DFT results

GeSbF5 (space group No. 15); r²SCAN; volume 18.0 Å³ per atom